Calculated properties

Formula & Symmetry & System & measured & Functional & Formation energy from the elements [eV/atom] \\
\hline
Cu$_{5}$YO$_{4}$ & C2/c, no. 15 & - & - & r²SCAN+rVV10 & -1.33 \\
Nb$_{7}$Ge & Pm-3, no. 200 & - & - & r2SCAN meta-GGA & -0.17 \\
Sn$_{3}$UPm & Pmmn, no. 59 & - & - & r2SCAN meta-GGA & -0.54 \\
InSe (indium monoselenide) & I4/mcm, no. 140 & - & InSe (phase not stated): formation enthalpy = -28 kcal/mol (298 K) & r²SCAN+rVV10 & -0.56 \\
VTaGe$_{2}$ & P2$_{1}$, no. 4 & spin-restricted & - & r2SCAN meta-GGA & -0.26 \\
Ti$_{2}$CO$_{2}$ & Pmmn, no. 59 & - & - & r²SCAN+rVV10 & -2.24 \\
HfNiBi$_{2}$O$_{6}$ & Pc, no. 7 & - & - & HSE06+D3 & -1.95 \\
Nd2Zr3N3 & P42/m & no spin & - & r2SCAN meta-GGA & -1.36 \\
ScNaTe$_{2}$ & R-3m, no. 166 & - & - & r2SCAN meta-GGA & -1.42 \\
TaMnBaN$_{3}$ & P2$_{1}$/c, no. 14 & - & - & r2SCAN meta-GGA & -1.12 \\
TiWB2 & Amm2 & - & - & r2SCAN meta-GGA & -0.82 \\
Ti7Si3 & Im-3m & - & - & r2SCAN meta-GGA & -0.40 \\
MoSiO5 & I4mm & - & - & r²SCAN+rVV10 & -2.20 \\
Sn$_{2}$Cr$_{2}$S$_{5}$ & P1, no. 1 & - & - & r²SCAN+rVV10 & -0.79 \\
Mo$_{5}$SrO$_{8}$ & P2$_{1}$/c, no. 14 & - & - & r2SCAN meta-GGA & -2.17 \\
NbTi$_{3}$Ge$_{2}$ & P6$_{3}$/mcm, no. 193 & - & - & r2SCAN meta-GGA & -0.39 \\
FeMn$_{2}$P & Pmmm, no. 47 & - & - & r2SCAN meta-GGA & -0.24 \\
Nb$_{12}$MnO$_{11}$ & I4/mmm, no. 139 & - & - & r2SCAN meta-GGA & -1.79 \\
CoSbO$_{6}$P & I4$_{1}$/amd, no. 141 & - & - & r²SCAN+U+rVV10 & -1.81 \\
Sn$_{2}$Co$_{2}$Ge & Fmmm, no. 69 & - & - & r2SCAN meta-GGA & 0.05 \\
RuCu$_{3}$O$_{4}$ & P-1, no. 2 & - & - & r2SCAN meta-GGA & -0.81 \\
IrSe$_{2}$ (iridium diselenide) & P-3m1, no. 164 & - & - & r²SCAN+rVV10 & -0.33 \\
VSc$_{2}$N$_{3}$ & C2/m, no. 12 & - & - & r2SCAN meta-GGA & -1.85 \\
Ta$_{2}$N$_{3}$ & Cm, no. 8 & spin-restricted & - & r2SCAN meta-GGA & -1.21 \\